DFT results

## rutile TiO2 [P42/mnm], +2.4% biaxial strain in the (110) plane, other dimensions held
DFT-PBE results
remark: doubtful
electron effective mass: 0.94 m_e
experiment: unstrained TiO2 (anatase, I41/amd): electron mass 1 m_e (smallest effective mass, slightly oxygen-deficient)

## ZnCdSeTe [No. 156], keeping the MgZnSeTe lattice
DFT-PBEsol results
remark: without LO-TO splitting
highest zone-center phonon: 216 cm-1